Simulation summary

α-quartz SiO2 (space group P3221), interstitial C, charge -1, spin 1/2, about C1 symmetry, nucleus: O with 2 Si at 1.62 to 1.63 Å, 2.76 Å from the atom with the most spin by DFT-HSE06 → isotropic part of the ¹⁷O hyperfine tensor -4.43 MHz, anisotropic ¹⁷O hyperfine coupling constant b (A∥ = a + 2b) -2.19 MHz, ¹⁷O nuclear quadrupole coupling e²Qq/h -5.07 MHz, η_EFG 0.29, Voronoi spin population of the atom 0.013 electrons, spin-up minus spin-down s occupation in the atom's PAW sphere 0.001 electrons